Simulation summary

formula, case, functional, remark, rise of the Cl (at 10.3 fs) [Å], rise of the Cl (at 20.8 fs) [Å], rise of the Cl (at 32.8 fs) [Å], rise of the Cl (at 47.8 fs) [Å], rise of the Cl (at 65.8 fs) [Å], rise of the Cl (at 86.8 fs) [Å]
reconstructed OH-terminated amorphous InGaZnO4 surface with 1.7 HCl/nm² added, "recoil ejection of Cl from the surface, single recoil event of 5.369 eV, outermost Cl knocked outward at 0° to the surface normal, 1 Cl-Ga bond to the substrate, 1.16 nm² supercell at 0 K", r2SCAN molecular dynamics, a learned potential made the glass, 0.54, 1.03, 1.51, 2.01, 2.50, 3.00